Simulation summary

## orthorhombic Ni10ScLa [#47], neutral boron interstitial, pure-element reservoirs, 24-atom supercell
r²SCAN results
E_f: 0.6 eV

## monoclinic Ni11CoFe4 [#12], neutral nickel vacancy (site 2 of 5), pure-element reservoirs, 48-atom supercell
PET-OMat-S (machine-learned potential) results
E_f: 1.7 eV

## ScCuIn [P63/mmc], neutral Cu vacancy, 36-atom cell, from the pure elements
BEEF-vdW results
remark: doubtful: it includes the strain energy of another functional's geometry
E_f: 0.9 eV

## RhPd3Ge4 [Pm], neutral Rh-on-Ge antisite (site 1 of 4), 32-atom cell, from the pure elements
r²SCAN+SOC results
remark: doubtful: it includes the strain energy of another functional's geometry
E_f: 2.2 eV

## Sc2PAs [P4/mmm], neutral H interstitial, 32-atom cell, from the pure elements
r²SCAN+SOC results
remark: doubtful: it includes the strain energy of another functional's geometry
E_f: 0.8 eV

## NaLi2CrO4 [I-42m], neutral Li-on-Cr antisite, 32-atom cell, from the pure elements
r²SCAN+rVV10 results
E_f: 7.5 eV

## tetragonal CuCoLa2C [#123], neutral cobalt self-interstitial, pure-element reservoirs, 30-atom supercell
SOGGA11 results
remark: doubtful: it includes the strain energy of another functional's geometry
E_f: 0.3 eV

## cubic PbPdTh [#216], neutral palladium vacancy, pure-element reservoirs, 24-atom supercell
r²SCAN+rVV10+SOC results
E_f: 1.9 eV

## tetragonal Cu8Pt [#139], neutral copper vacancy (next to 11 Cu and 1 Pt), Cu-rich environment, 27 atoms per supercell
PET-OMat-S (machine-learned potential) results
E_f: 1.2 eV

## monoclinic La4As3Se [#13], neutral antisite arsenic on the selenium sublattice, pure-element reservoirs, 32-atom supercell
HSE results
remark: doubtful: it includes the strain energy of another functional's geometry
E_f: 1.0 eV

## trigonal MoNb4CN4 [#156], neutral antisite nitrogen on the carbon sublattice, pure-element reservoirs, 40-atom supercell
MS-PBEl results
remark: doubtful: it includes the strain energy of another functional's geometry
E_f: -0.8 eV

## CaSb2O4 [C2/m], neutral O vacancy (site 4 of 4), 28-atom cell, from the pure elements
HSE06+D3(BJ) results
remark: doubtful: it includes the strain energy of another functional's geometry
E_f: 4.0 eV

## W2V2S5Te3 [Pm], neutral W vacancy (4-fold site), 24-atom cell, from the pure elements
rVV10 results
E_f: 2.8 eV

## Ba2LaCo2TaO8 [P4/mmm], neutral O vacancy (next to 2 Co), 28-atom cell, from the pure elements
GGA-PBEsol results
E_f: 4.0 eV

## tetragonal AlZn4Au3Sr2 [#115], neutral strontium vacancy, pure-element reservoirs, 30-atom supercell
HSE results
remark: doubtful: it includes the strain energy of another functional's geometry
E_f: 2.7 eV

## tetragonal CuBaPS4 [#82], neutral copper vacancy, pure-element reservoirs, 28-atom supercell
DFT-LDA results
E_f: 0.0 eV